First-principles data

orthorhombic RhTa5 [#65] by r2SCAN → average Bader volume of Ta 16.7 Å3, average Bader volume of Rh 19.6 Å3
hexagonal BiBa2Na2Sb [#187] by r2SCAN+rVV10 → average Bader volume of Na 10.9 Å3, average Bader volume of Ba 32.2 Å3, average Bader volume of Bi 63.4 Å3, average Bader volume of Sb 61.8 Å3
tetragonal AuFrI2Cl [#139] by r2SCAN+rVV10 → average Bader volume of Fr 44.6 Å3, average Bader volume of Au 22.7 Å3, average Bader volume of I 43.7 Å3, average Bader volume of Cl 33.1 Å3
monoclinic Al2In5Zr4 [#10] by r2SCAN → average Bader volume of Zr 17.7 Å3, average Bader volume of In 25.0 Å3, average Bader volume of Al 18.8 Å3
Y2Pd3PtIn2 [P3m1] by r2SCAN → average Bader volume of Y 15.2 Å3, average Bader volume of Pd 22.0 Å3, average Bader volume of Pt 25.3 Å3, average Bader volume of In 20.0 Å3
trigonal CrLi2O2F [#164] by r2SCAN+U → average Bader volume of Li 2.9 Å3, average Bader volume of Cr 7.4 Å3, average Bader volume of O 12.1 Å3, average Bader volume of F 13.8 Å3
monoclinic ZrScGe2 [#13] by r2SCAN → average Bader volume of Sc 11.7 Å3, average Bader volume of Zr 15.9 Å3, average Bader volume of Ge 24.1 Å3
La6Ge2PS3 [C2/m] by r2SCAN+rVV10 → average Bader volume of La 23.1 Å3, average Bader volume of Ge 35.1 Å3, average Bader volume of P 32.6 Å3, average Bader volume of S 30.2 Å3
orthorhombic IrCo5 [#38] by r2SCAN → average Bader volume of Co 10.5 Å3, average Bader volume of Ir 15.9 Å3
orthorhombic GaKH4 [#62] by r2SCAN → average Bader volume of K 21.7 Å3, average Bader volume of Ga 16.6 Å3, average Bader volume of H 12.7 Å3
orthorhombic Y2SiO4Se [#57] by r2SCAN → average Bader volume of Y 12.9 Å3, average Bader volume of Si 2.7 Å3, average Bader volume of O 13.4 Å3, average Bader volume of Se 30.6 Å3
monoclinic Na4Ni7P6O24 [#8] by r2SCAN+U → average Bader volume of Na 9.5 Å3, average Bader volume of Ni 8.9 Å3, average Bader volume of P 2.8 Å3, average Bader volume of O 14.2 Å3
rhombohedral RhCa4O6 [#167] by r2SCAN → average Bader volume of Ca 11.6 Å3, average Bader volume of Rh 10.4 Å3, average Bader volume of O 13.6 Å3
monoclinic MgCa2Ba8 [#12] by r2SCAN → average Bader volume of Ba 52.7 Å3, average Bader volume of Ca 71.0 Å3, average Bader volume of Mg 66.2 Å3
La3Pt2Ag2Ge4 [Immm] by r2SCAN → average Bader volume of La 22.1 Å3, average Bader volume of Pt 26.8 Å3, average Bader volume of Ag 20.0 Å3, average Bader volume of Ge 20.9 Å3
orthorhombic NiSbAs [#31] by r2SCAN → average Bader volume of Ni 12.8 Å3, average Bader volume of Sb 22.8 Å3, average Bader volume of As 20.3 Å3
Y6PdZn [I4/mmm] by r2SCAN → average Bader volume of Y 26.9 Å3, average Bader volume of Pd 33.4 Å3, average Bader volume of Zn 29.5 Å3
SrCoRuO5 [C2/c] by r2SCAN+U → average Bader volume of Sr 16.3 Å3, average Bader volume of Co 9.8 Å3, average Bader volume of Ru 9.7 Å3, average Bader volume of O 13.4 Å3
orthorhombic IrFe14Ge [#65] by r2SCAN → average Bader volume of Fe 11.5 Å3, average Bader volume of Ir 18.2 Å3, average Bader volume of Ge 14.6 Å3
monoclinic Zn3PdBa3 [#12] by r2SCAN → average Bader volume of Ba 32.3 Å3, average Bader volume of Pd 27.9 Å3, average Bader volume of Zn 30.2 Å3
monoclinic C4H12N2O8SeU [#12] by r2SCAN+rVV10 → average Bader volume of N 6.4 Å3, average Bader volume of H 6.0 Å3, average Bader volume of U 14.7 Å3, average Bader volume of C 9.4 Å3, average Bader volume of O 16.5 Å3, average Bader volume of Se 18.5 Å3
demicheleite-(I) (BiSI) by r2SCAN+rVV10 → average Bader volume of Bi 24.1 Å3, average Bader volume of S 26.9 Å3, average Bader volume of I 41.7 Å3
monoclinic Rh7Zr3Si4 [#12] by r2SCAN → average Bader volume of Zr 13.2 Å3, average Bader volume of Rh 17.7 Å3, average Bader volume of Si 12.1 Å3
orthorhombic H3O4N [#33] by r2SCAN+rVV10 → average Bader volume of N 5.6 Å3, average Bader volume of H 1.3 Å3, average Bader volume of O 15.0 Å3
orthorhombic Ir3Y2Si4 [#64] by r2SCAN → average Bader volume of Y 13.9 Å3, average Bader volume of Ir 21.6 Å3, average Bader volume of Si 13.4 Å3
tetragonal Zn5Pd2RhMg2 [#127] by r2SCAN → average Bader volume of Mg 6.2 Å3, average Bader volume of Rh 20.9 Å3, average Bader volume of Pd 21.8 Å3, average Bader volume of Zn 15.5 Å3
cubic ordered Cd0.75Zn0.25F2 [#221] by r2SCAN → average Bader volume of Cd 13.4 Å3, average Bader volume of Zn 9.2 Å3, average Bader volume of F 12.3 Å3
monoclinic UPb3S6 [#14] by r2SCAN+rVV10 → average Bader volume of Pb 24.1 Å3, average Bader volume of U 17.4 Å3, average Bader volume of S 28.3 Å3
monoclinic InPtCa2O6 [#14] by r2SCAN → average Bader volume of Ca 11.4 Å3, average Bader volume of Pt 11.7 Å3, average Bader volume of In 11.3 Å3, average Bader volume of O 12.8 Å3
tetragonal In6Dy11Si4 [#139] by r2SCAN → average Bader volume of Dy 19.0 Å3, average Bader volume of In 31.8 Å3, average Bader volume of Si 32.1 Å3
monoclinic Ga2CoCl8 [#15] by r2SCAN+U+rVV10 → average Bader volume of Co 10.6 Å3, average Bader volume of Ga 10.9 Å3, average Bader volume of Cl 30.0 Å3
monoclinic C13H14Br2Ti [#15] by r2SCAN+rVV10 → average Bader volume of Ti 8.9 Å3, average Bader volume of C 10.0 Å3, average Bader volume of H 6.6 Å3, average Bader volume of Br 39.2 Å3